First-principles data

baddeleyite-type hafnium dioxide, lead-on-hafnium substitution, charge +1, spin 1/2, about C1 symmetry, nucleus: Pb with 7 O at 2.10 to 2.35 Å, part of the defect, 2.35 Å from the atom with the most spin | HSE06 (remark: the isotropic part lacks core polarization) | isotropic hyperfine splitting constant of ²⁰⁷Pb -60.1 MHz | anisotropic ²⁰⁷Pb hyperfine constant b (A∥ = a + 2b) -5.40 MHz